First-principles data

MgZn2MoN4 in I-42m by r2SCAN => highest polar longitudinal frequency 826 cm-1
CuAuF5 in C2/c by r2SCAN+rVV10 and HSE06 => highest polar longitudinal frequency 641 cm-1